DFT results

isolated slab with 8 metal-atom layers built from bulk ferroelectric Pca21 Hf0.5Zr0.5O2 in the (111) orientation, polar axis c, Hf and Zr in alternate planes, with 1 × (OH⁻ added on the positive face and H⁺ added on the negative face) per 45 Å² cell by r2SCAN+rVV10 (remark: not checked against measurements) -> polar displacement ratio u_mid/u_bulk (mid-film component along u_bulk) 104 %, magnitude of the cation off-centring relative to the anions, parallel to the surface, at the centre of the film 0.242 Å, cation off-centring towards the positive face, measured relative to the anions at the film centre 0.177 Å
a free-standing (011) film of 6 cation layers cut from polar orthorhombic (Pca21) ZrO2, polar axis c, with 3 H2O taken up on each face and 1 × (H⁺ taken off on the positive face and H⁺ added on the negative face) per 38 Å² cell by r2SCAN+rVV10 (remark: not checked against measurements) -> polar displacement ratio u_mid/u_bulk (mid-film component along u_bulk) 108 %, magnitude of the cation off-centring relative to the anions, parallel to the surface, at the centre of the film 0.215 Å, cation off-centring towards the positive face, measured relative to the anions at the film centre 0.227 Å
a free-standing (010) film of 6 cation layers cut from polar orthorhombic (Pca21) HfO2, polar axis c, at -1.5% biaxial strain, bare by r2SCAN+rVV10 (remark: not checked against measurements) -> polar displacement ratio u_mid/u_bulk (mid-film component along u_bulk) 89 %, magnitude of the cation off-centring relative to the anions, parallel to the surface, at the centre of the film 0.267 Å, absolute value of the out-of-plane polar displacement u_OOP (cations relative to anions, slab centre) 0.000 Å